At the HSE06+D3(BJ) level, a sheet of Nb2Mo3S7Se3 (space group Cm) (1 layer) (remark: doubtful) shows an IP of 6.34 eV.

According to PBEsol, Ti5NbAl6 (space group Immm) has a heat of formation of -0.40 eV per atom.

According to HSE12s, the (010) surface of RaS₂ (space group C2/c, No. 15) (7.2 Å thin film) has a theoretical bandgap energy of 2.47 eV.

According to HSE06, the (110) surface of Mg8Pt2Bi3 (space group Cmmm) (15.3 Å film) has a vacuum work function of 3.42 eV.

At the PBEsol level, Au substituting for Zn (site 1 of 4) in Zn₄HgCd₃S₈ (space group Pm, No. 6) (substituted fraction x = 1/8) shows a substitution energy of 2.46 eV.

At the PET-OMat-S (machine-learned potential) level, Bi substituting for Al in Heusler AlRu₂Nb (substituted fraction x = 1/8) shows a substitution energy of 3.42 eV.

At the PBEsol level, Ga substituting for Co in fluorite-type cobalt disilicide (space group Fm3̄m, No. 225) (substituted fraction x = 1/8) shows a density of states within about 0.4 eV of the Fermi energy of 0.241 states/eV per atom.

At the HSE06 level, Mo₃WP₆Sb₂ (space group Cm, No. 8) shows a theoretical bandgap energy of 0.00 eV.

According to PBEsol, the (112̄0) surface of SnAu₂Ba (space group R3̄m, No. 166) (11.9 Å thin film) has a density of states within about 0.2 eV of the Fermi energy of 0.478 states/eV per atom.

According to vdW-DF3-opt1, NbPd2 (space group Immm) has a density of states within about 0.4 eV of the Fermi energy of 0.646 states/eV per atom.

At the optPBE-vdW level, P substituting for O (3-fold site) in orthorhombic silver aluminum oxide (substituted fraction x = 1/16) shows a net magnetic moment of the simulation cell (spin only) of 0.999 μB and a largest single-site spin moment (m_max) of 0.182 μB.

At the r2SCAN level, CrCuBaTe₃ (space group P2₁/m, No. 11) shows a length of lattice vector a of 8.757 angstrom, a lattice constant b of 4.260 angstrom, a c-axis lattice parameter of 9.644 angstrom, a ρ_calc of 6.101 g/cm^3, an average nearest-neighbor distance ⟨dNN⟩ of 2.820 angstrom and a β angle of the conventional unit cell of 105.9 deg.